Computed values

According to scalar-relativistic r2SCAN, an isolated pair of neutral Cs and Pt atoms (lowest electronic state found) has a highest occupied orbital energy (0.9 Å apart) of -2.73 eV, a highest occupied orbital energy (1 Å apart) of -2.64 eV, a highest occupied orbital energy (1.1 Å apart) of -2.71 eV, a highest occupied orbital energy (1.2 Å apart) of -2.85 eV, a highest occupied orbital energy (1.3 Å apart) of -3.00 eV and a highest occupied orbital energy (1.4 Å apart) of -3.13 eV. At the RPBE on rescaled r2SCAN geometries level, an unsupported (111) film with a thickness of 0.61 nm, made of cobalt disilicide (Fm3̄m, no. 225) (conduction along [101̄] at 300 K, slab of 6 atomic layers cleaved to leave Si 0.77 Å above the underlying Co plane on each face, ordered array of 8.2 N adatoms per nm² on the upper face) (remark: not checked against measurements) shows a ballistic conductance per width of 5.04 G₀/nm, a ballistic conductance per cross-sectional area of 0.628 ×10¹⁵ S/m², a ratio to the bulk's ballistic conductance per area of 0.802, a ratio to the bulk's conductivity (at the same constant relaxation time) of 0.392 and a ratio to the clean film's ballistic conductance (along the same crystal direction) of 0.609. According to r2SCAN ΔSCF on r2SCAN+rVV10 geometries, a C atom (in C6H17HfN2O; bonded to 3 H and N; one of 2 alike) of the adsorbed product of the step O-Hf(NEtMe)3* + H2O → O-Hf(NEtMe)2(OH)* + HNEtMe (earlier: Hf(NEtMe)4 binds at O-H and loses NEtMe as HNEtMe) on hydroxyl-covered (0001) face of alpha-Al₂O₃ bearing 15.3 bridged OH groups per square nanometre (surface coverage 0.73 nm⁻²) (remark: its lab check passed, but had no case like this; the product may have lower forms) has a core-level C 1s binding energy (from the vacuum level of the adsorbate-free surface, calibrated to one measured line) of 289.48 eV. At the r²SCAN level, the Vac(Zn)–Sn(In) center in IGZO (P2/m, no. 10) (Ga and Zn arranged in rows, -1 charge state, 6-fold oxygen-coordinated In site, bond lengths 2.17 to 2.23 Å) (remark: such values missed their lab check, which had only other elements) shows an initial-state In 3d binding-energy shift from the perfect crystal (one atom 2.9 Å from the defect's centre) of -0.18 eV, an initial-state Zn 2p binding-energy shift from the perfect crystal (one atom 2.9 Å from the defect's centre) of -0.43 eV, an initial-state Ga 2p binding-energy shift from the perfect crystal (one atom 4.0 Å from the defect's centre) of -0.71 eV, an initial-state Zn 2p binding-energy shift from the perfect crystal (one atom 4.6 Å from the defect's centre) of -0.63 eV and an initial-state Ga 2p binding-energy shift from the perfect crystal (one atom 4.6 Å from the defect's centre) of -0.69 eV. According to r2SCAN+rVV10, the ligand transfer F* + SiCl2(CH3)2 → Cl* + SiFCl(CH3)2, which hands Cl to a top La atom (originally bonded to 9 F) on LaF₃ (0001) (simulation cell with a 1.33 nm² cross-section parallel to the surface) (remark: this method missed its lab check on barriers; other bonds change too) has an activation barrier (from the adsorbed state) of 0.63 eV, a transition-state energy (relative to the separated reactants) of -0.06 eV, a reverse barrier (from the adsorbed products) of 1.32 eV and an overall barrier (largest rise from any state to a later one, desorption included) of 0.80 eV. At the PBEsol on r2SCAN geometries level, a neutral N vacancy in TiN (Fm-3m) (rich limits set by the pure elements or spontaneous vacancies, ignoring other compounds) (remark: not checked against measurements) shows a formation energy (Ti-rich) of 0.00 eV and a formation energy (N-rich) of 2.54 eV. According to optB88-vdW//rev-vdW-DF2, molybdenum pentafluoride (C2/m, no. 12) (remark: not checked against measurements; has imaginary modes; open d shells are described poorly without a U) has a harmonic free energy of formation at 200 °C (from solid Mo and F2 gas at 1 bar) of -2.296 eV/atom, a harmonic free energy of formation at 300 °C (from solid Mo and F2 gas at 1 bar) of -2.235 eV/atom and a harmonic free energy of formation at 400 °C (from solid Mo and F2 gas at 1 bar) of -2.175 eV/atom. According to PBEsol on rescaled r2SCAN geometries, interstitial C in RuAl (Pm-3m) (most stable site, C next to 2 Al and 4 Ru, C taken from CH4 with release of H2) (remark: not checked against measurements) has a solution energy (without zero-point energy) of 2.51 eV and a solution energy (with zero-point energy from r2SCAN) of 1.98 eV. According to B3LYP-D4/C-PCM, the second transition state in the aqueous cleavage of the Si-O bond of Si(OSiH3)F2-OSiH3 (a cluster model of SiO2) by H3PO4 with H3O⁺ (3 further explicit waters, etchant at 1 mol/L, its parts already together, associative path; at this point: H transfer) has a Si-O distance (bond to the leaving group) of 1.639 Å and a magnitude of the imaginary frequency of 469 cm-1. According to r2SCAN+rVV10//rev-vdW-DF2, MoO₂Br₂(a) → MoOBr₂(a) + O(a) on the Mo(110) surface with a preadsorbed silicon density of 10.7 atoms/nm² (1.12 nm² of surface per periodic cell) (remark: the same calculation in rev-vdW-DF2 missed its lab check on clean surfaces' barriers; an adsorbed state may be short-lived; the barrier may be far too high, as the path may not begin at the reactant's lowest pose; only an estimate, as no saddle converged) has an activation barrier from the adsorbed reactant of 0.91 eV. According to transition-state theory on HSE06-D3(BJ)//r2SCAN+rVV10, the reaction SiH4 → SiH3* + H* on dried a-SiO₂ substrate with strained Si exposed at the surface and free OH at 1.4 groups/nm² (in-plane cell area 1.45 nm², pressure of the gas 10 Pa) (remark: r2SCAN+rVV10 missed its lab check on sticking probabilities; one patch of a glass that a learned potential made; the slab has a lower form; with estimated vibrations) has a log10 of the rate constant of the reaction from the adsorbed state in s⁻¹ (250 °C) of 7.2. At the r2SCAN with semicore states level, an O atom (bonded to 3 In and 1 Zn at 1.96 to 2.18 Å) in amorphous multicomponent oxide with In, Ga and Zn cations in a mole ratio of 3:1:2 (defect-free, melt-quenched sample 6) (remark: such values missed their lab check; a learned potential made the glass) shows a quadrupole coupling C_Q of ¹⁷O of -0.91 MHz. At the r2SCAN on r2SCAN+rVV10 geometries level, a surface N atom (bonded to H and 2 Si; 1.5 Å below the surface's top heavy atom) of amorphous Si2N2O with 1.7 NH2, 3.4 OH and 3.4 NH per nm² (remark: one small patch, and a learned potential made the glass; the surface is metastable, as it has a lower form) shows a Bader charge of N (ground state) of -1.96 e and a Bader charge of N (with the core hole, counting its charge) of -1.52 e. At the B2GP-PLYP-D3(BJ)//ωB97X-D3(BJ) level, the gas-phase dissociative electron attachment e⁻ + Ge(O)Me → GeO⁻ + CH3 (remark: not checked against measurements) shows a thermochemical threshold energy at 0 K of 0.23 eV. According to B2GP-PLYP-D3(BJ)//ωB97X-D3(BJ), gaseous V(O)Me3 (name: trimethyloxovanadium) (remark: not checked against measurements; spin-contaminated) has a vertical ionization energy of 10.32 eV. At the rev-vdW-DF2 on r2SCAN+rVV10 geometries level, the reaction Si-N + NH3 → Si-NH2 + H-N of one molecule with one Si-N bond in amorphous SiOCN with 11 at.% H (Si₄₀O₄₀N₁₈C₁₀H₁₄ model) (for one 1.8 Å Si–N bond chosen for a low-energy transition state, attacked Si bonded to 1 O, 2 N and 1 C, leaving N bonded to 3 Si at 111° and 131° to that bond) (remark: not checked against measurements; the glass is a bond-switching model; other bonds change too) shows an energy of the molecule beside the bond before it reacts (relative to the free gas and the empty glass) of -0.28 eV. At the r2SCAN+rVV10 level, a shorted MIM capacitor with a wurtzite ZnO(0001) dielectric and Rh(111) electrodes (ferroelectric: 8 cation layers, single domain, electrodes: FCC Rh strained to the ferroelectric, interfaces: abrupt) (remark: the same calculation in HSE06 missed its lab check; carriers spilled into the film in r2SCAN+rVV10, so barriers and fields reflect a pinned band edge, not the interface) shows an electron barrier (interface that the polarization points away from) of -0.36 eV, an electron barrier (interface that the polarization points toward) of 0.34 eV, a hole barrier (interface that the polarization points away from) of 1.54 eV and a hole barrier (interface that the polarization points toward) of 0.84 eV. At the HSE level, polar orthorhombic (Pca21) HfO2 with La on 18.8% of the cation sites and compensating vacancies on 4.69% of the O sites (stress-free, one quasi-random Hf26La6O61 cell) (remark: the polar phase is strongly distorted) shows a mean static permittivity (at fixed strain) of 22.7, a static permittivity along the long axis a (at fixed strain) of 21.9, a static permittivity along b (at fixed strain) of 22.1 and a static permittivity along the polar axis c (at fixed strain) of 24.2. According to PBE0-D3(BJ)//ωB97X-D3(BJ), the gas-phase ion-pair formation e⁻ + Si(CF3)Cl2 → Si(CF3)Cl⁺ + Cl⁻ + e⁻ (remark: not checked against measurements) has a thermochemical threshold energy at 0 K of 9.19 eV. According to GGA-PBEsol, diffusion of the Si vacancy along the coincidence interface of B20 CoSi(001) with Ti(0001) (domain matching at 6:15 surface unit cells, 0° twist, Ti carrying strains of 3.4% and -0.5%) (remark: the same calculation in r2SCAN missed its lab check; an idealized interface; metastable, as the host can rebuild around the defect; not relaxed in its magnetic state; may depend on the cell's width; the interface was relaxed in a higher electronic state) has a migration barrier (along [100]) of 1.40 eV, a migration barrier in the easiest direction minus the bulk's of 0.37 eV and a migration barrier in the easiest direction minus the bulk's, plus the segregation energy of -0.54 eV. At the r²SCAN level, the Σ3 (771)/(113)[1-10] asymmetric tilt grain boundary in diamond-cubic C (remark: a lower structure may exist; may depend on the cell's size) shows a shortest C-C distance of 1.43 Å. According to r²SCAN, an O vacancy holding one H in amorphous In-Zn oxide (In:Zn = 1:2) (charge 0, with H bonded to Zn at 1.64 Å, Zn at 1.73 Å, and 2.58 Å from the nearest O) (remark: a learned potential made the glass) has a Bader charge of H of -0.41 e. At the rev-vdW-DF2//r2SCAN+rVV10 level, the reaction H(g) → H(surface) on initially bare Pt(111), after adsorbing 3.7 H per nm² (0.80 nm² cell) (remark: r2SCAN+rVV10 missed its lab check; r2SCAN+rVV10's magnetism here may be an artefact) shows a mean reaction energy (from zero up to this coverage) of -2.90 eV. According to RPBE//r2SCAN+rVV10, the etch step *RhF3 + *F → RhF4(g) (the Rh is an adatom, and takes F from the terrace) on Rh(111) with 9.1 F per nm² on its terrace (0.99 nm² cell) (remark: not checked against measurements; its electronic state is in doubt; r2SCAN+rVV10's magnetism here may be an artefact; the open-shell product is less sure) has a reaction energy (to the separated products) of 0.03 eV, a desorption energy of the gaseous product of 0.52 eV and a desorption energy of the gaseous product (from its lowest adsorbed form found) of 0.46 eV.